Computed values

According to M06-HF, hexagonal InGaO3 ([1-100]–[0001] shear strain: +2.25%) has a calculated minimum direct band gap of 11.68 eV. Experimentally, unstrained InGaO3 (β-Ga2O3 type, C2/m) has a band gap of 3.3 eV (approximate). According to DFT-HSE06, Cd1 Pb6 Se7 (space group I4/mmm, #139) has a calculated minimum direct band gap of 0.974 eV. At the HSE06+D3 level, C2H6Zn (space group P21/c, #14) (at 6 GPa) shows a calculated minimum direct band gap of 5.643 eV. At the DFT-HSE06 level, B1 Cl1 H4 Na2 O4 (space group P4/nmm, #129) shows a calculated minimum direct band gap of 6.692 eV. According to DFT-HSE06, Au6 Cs1 Fr1 Se4 (space group C2/m, #12) (+2.4% biaxial strain in (010), no Poisson relaxation) has a calculated minimum direct band gap of 3.101 eV, a ΔE vs. the undeformed cell of 1.890 meV per atom and a direction-averaged in-plane stress σip (positive for tension) of 0.328 GPa. At the HSE06+D3(BJ) level, C6H8N3O5Re (space group P-1, #2) (at 4 GPa) shows a calculated minimum direct band gap of 4.262 eV. At the DFT-HSE06 level, Sc3SbIn2F14 (space group Imm2) shows a calculated minimum direct band gap of 5.115 eV and a median optical transition energy of 9.319 eV. According to DFT-HSE06, Al2 Ba2 O5 (space group Immm, #71) has a calculated minimum direct band gap of 3.863 eV.